Calculated properties

Task: estimate the r2SCAN meta-GGA result for a 2D sheet of InSiTe<sub>3</sub>.
Answer: electron affinity 4.39 eV

Q: What does HISS give for a (1 0 1) slab of NaAlH<sub>4</sub> (sodium aluminium hydride) (I4<sub>1</sub>/a) (film 9.0 angstroms in thickness)?
A: The electron affinity is 0.86 eV.

Q: What does GGA-PBEsol give for a (1 0 0)-oriented BaHAt surface (P4/nmm) (film 11.8 angstroms in thickness)?
A: The electron affinity is 1.69 eV.

Task: estimate the r2SCAN meta-GGA result for a 2D sheet of SnO<sub>2</sub> (stannic oxide).
Answer: electron affinity 5.35 eV

Q: What does mBEEF give for the (010) surface of TiVO4 (P21/m) (11.0 Å film)?
A: The electron affinity is 5.33 eV.

Task: estimate the r2SCAN meta-GGA result for a (11-20)-oriented NaLuSe<sub>2</sub> surface (R-3m) (film 10.0 angstroms in thickness).
Answer: electron affinity 2.86 eV

Q: What does GGA-PBEsol give for a (0 1 0)-oriented KTl<sub>2</sub>Br<sub>3</sub> surface (Immm) (film 16.4 angstroms in thickness)?
A: The electron affinity is 2.47 eV.

Task: estimate the HSE06 hybrid DFT result for the (110) surface of La2AuP2O (C2/m) (11.9 Å film).
Answer: electron affinity 2.21 eV